Calculated properties

compound & space group & functional & DOS within ~0.2 eV of EF [states/eV per atom] & mean Fermi velocity ⟨vF⟩ [10⁵ m/s] & direction-averaged ωp [eV] & Drude ħω_p (ab-plane component) [eV] & Drude plasma energy ħω_p along the c axis [eV] & ρ × λ (directional average) [10⁻¹⁶ Ω m²] \\
\hline
rhombohedral ordered ScSe₀.₅S₀.₅ & R3̄m, No. 166 & r²SCAN & 0.491 & 4.110 & 3.820 & 4.332 & 2.499 & 17.64 \\